{"formula": "B substituting for Si at the coincidence interface of B20 CoSi(001) with N-terminated TiN(111)", "case": "one solute atom per 1.15 nm², matched at 6:15 surface cells, rotated by 0°, TiN strained by 1.5% and -2.4%", "xc": "DFT-r2SCAN", "remark": "not checked against measurements; an idealized interface, with no sites tried inside the TiN; r2SCAN probably overstates its magnetism; may not be fully relaxed; the host has moments that may be an artifact; the interface was relaxed in a higher electronic state", "free-surface segregation energy from a substitutional site in bulk CoSi (negative if bound) (solute on the CoSi fracture surface) [eV]": -0.26}